First-principles data

## S3Sb2, sheet
PET-OMAD-S+D3(BJ) (machine-learned potential) results
mean 2D Young's modulus: 51.47 N/m